Computed values

ordered TaSe$_{1.5}$S$_{1.5}$ (space group Pm, no. 6); vdW-DF3-opt2; E$_{form}$ -0.77 eV atom⁻¹